{"formula": "CsLi₂YBr₆", "sg": "P1, no. 1", "case": "neutral Br vacancy (VBr) (site 4 of 6), 30-atom cell", "xc": "r²SCAN", "net magnetic moment of the simulation cell (spin only) [μ_B]": 1, "maximum spin magnetic moment on a single atom [μ_B]": 0.294}
{"formula": "YNi₄In", "sg": "F4̄3m, no. 216", "xc": "PBEsol+DMFT", "largest lasting magnetic moment of any d shell in the paramagnetic regime [μ_B]": 0.093, "largest instantaneous d-shell moment m_inst [μ_B]": 1.014}
{"formula": "ordered Ca₂Ir₂GaSi₀.₅Ge₀.₅", "sg": "I4mm, no. 107", "xc": "HSE12", "theoretical VBM–CBM gap [eV]": 0.00}
{"formula": "ordered MgSn₀.₅Ge₀.₅N₂", "sg": "Pmn2₁, no. 31", "case": "Si substituting for Sn (SiSn), 1 in 4", "xc": "r²SCAN", "substitution energy [eV]": -2.73}
{"formula": "TiTa₂Mo₃ (110) surface", "sg": "P4/mmm, no. 123", "case": "9.0 Å film", "xc": "PBEsol", "work function [eV]": 4.65}
{"formula": "Cd₂ZnS₂Se", "sg": "Cmc2₁, no. 36", "xc": "MACE-MPA-0 (machine-learned potential)", "compression modulus [GPa]": 52}
{"formula": "LaYNi2O5", "sg": "Pm", "xc": "PBEsol", "compression modulus [GPa]": 153}
{"formula": "VMo₂NbO₈", "sg": "Cmmm, no. 65", "case": "neutral Mo vacancy (Vac_{Mo}), 24-atom cell", "xc": "r2SCAN+D3(BJ)", "remark": "not the ground state", "electronic density of states near the Fermi level (within about 0.4 eV) [states/eV per atom]": 0.288, "spin polarization ratio near the Fermi energy [%]": 53.18, "net magnetic moment of the simulation cell (spin only) [μ_B]": 3.998, "maximum spin magnetic moment on a single atom [μ_B]": 1.504}
{"formula": "RbBeI₃", "sg": "C2/m, no. 12", "xc": "r²SCAN", "electron band mass [m₀]": 0.32}
{"formula": "Si2C", "sg": "P2/m", "case": "neutral C vacancy (next to 1 C), 24-atom cell", "xc": "r²SCAN", "electronic density of states near the Fermi level (within about 0.4 eV) [states/eV per atom]": 0.174}
{"formula": "Ti5Ni4P4", "sg": "P-1", "case": "neutral Ti vacancy (11-fold site), 26-atom cell", "xc": "BEEF-vdW", "electronic density of states near the Fermi level (within about 0.4 eV) [states/eV per atom]": 0.730}
{"formula": "ordered BaCdPBr₀.₅Cl₀.₅", "sg": "Pm, no. 6", "xc": "rev-vdW-DF2", "V/N [Å³ per atom]": 30.1}
{"formula": "ordered TiVGe₀.₅Si₀.₅", "sg": "P4mm, no. 99", "xc": "HSE06", "electronic density of states near the Fermi level (within about 0.4 eV) [states/eV per atom]": 0.426}
{"formula": "LaVO3", "case": "(100) film, about 8 Å thick", "xc": "HSEsol", "remark": "not the ground state", "maximum spin magnetic moment on a single atom [μ_B]": 1.598}
{"formula": "Tl₃AsSe₂S", "sg": "Cm, no. 8", "xc": "PET-OMAD-S (machine-learned potential)", "compression modulus [GPa]": 23}
{"formula": "Ti7Bi", "sg": "I4/mmm", "case": "neutral Ti vacancy (next to 4 Bi and 8 Ti), 32-atom cell, Bi-rich", "xc": "r²SCAN", "E_f [eV]": 0.34}
{"formula": "Mg₂MnGaN₄ (110) surface", "sg": "Pmn2₁, no. 31", "case": "8.5 Å film", "xc": "HSE06", "theoretical VBM–CBM gap [eV]": 1.92}
{"formula": "ordered Cd₀.₂Hg₀.₈S₀.₅Se₀.₅", "sg": "Cm, no. 8", "case": "Sb substituting for Se (SbSe) (site 2 of 5), 10% Sb", "xc": "TM", "theoretical E_gap (HOMO-LUMO) [eV]": 0.000}
{"formula": "Li₄Ca₂MgSi₂N₆", "sg": "C2/m, no. 12", "case": "As substituting for N (AsN) (7-fold site), 5.56% As", "xc": "r²SCAN", "theoretical largest spacing between adjacent energy levels near the Fermi level [eV]": 3.256, "theoretical E_gap (HOMO-LUMO) [eV]": 3.256}
{"formula": "BaCu₂Si (100) surface", "sg": "Pmmn, no. 59", "case": "4.2 Å film", "xc": "r²SCAN", "mean NN distance [angstrom]": 2.553, "film thickness t from the outermost nuclear positions [angstrom]": 2.568, "minimum distance between any two atoms [angstrom]": 2.361}
{"formula": "Ti₂Co", "case": "thin film exposing the (001) face, about 10 Å thick ({100} on the underlying cubic axes)", "xc": "MS-PBEl", "magnetic moment [μB per atom]": 0.50}
{"formula": "Al₄N₃P", "sg": "Pm, no. 6", "xc": "HSE06", "theoretical largest spacing between adjacent energy levels near the Fermi level [eV]": 1.449, "theoretical E_gap (HOMO-LUMO) [eV]": 1.449}
{"formula": "LaYP₂ (101̄0) surface", "sg": "R3̄m, no. 166", "case": "10.6 Å film", "xc": "PBEsol", "surface formation energy [J m⁻²]": 1.74}
{"formula": "Hf2S3Se", "sg": "Pm", "case": "sheet, 1 layer", "xc": "rVV10", "hole effective mass mh* harmonically averaged over directions [m₀]": 0.236}